Simulation summary

According to rev-vdW-DF2, *BH2N(C(CH3)(NCH3))(CH3) → *BHN(C(CH3)(NCH3))(CH3) + *H over Ni(111) has a B-H distance in the transition state (breaking bond) of 1.80 Å, a magnitude of the transition state's imaginary frequency (rigid slab) of 637 cm-1, a net Bader charge on the adsorbate in the transition state of -0.16 e and a zero-point correction to the forward barrier of -0.11 eV.

At the DFT-LDA level, a 3-layer stack of GaSe in AbbA CaaC AbbA stacking (registry given bottom first, anions in caps) (remark: not checked against measurements) shows a lattice constant (fixed at the lone layer's) of 3.706 Å, an electrostatic potential step (vacuum above minus below) of 0.0 mV and an out-of-plane 2D polarization (positive upward) of 0.000 pC/m.

According to transition-state theory on ωB97M-V//r2SCAN+rVV10, Hf(NO3)4 adsorbed on a-SiO2 with a surface OH coverage of 4.1 per nm² (1.45 nm² surface unit cell, gas-phase pressure of 10 Pa) (remark: not checked against measurements; one patch of a glass that a learned potential made; the slab has a lower form) has a log10 of the equilibrium fractional coverage by the intact molecule, ignoring reactions (250 °C) of -2.2.

At the transition-state theory on ωB97M-V//r2SCAN+rVV10 level, dimethylbis(methylcyclopentadienyl)hafnium adsorbed on amorphous Si3N4 with 4.3 NH2 and 4.3 NH per nm² (2.33 nm² cell, gas at 10 Pa) (remark: not checked against measurements; one patch of a glass that a learned potential made; the slab has a lower form) shows a log10 of the equilibrium fractional coverage by the intact molecule, ignoring reactions (250 °C) of -5.5.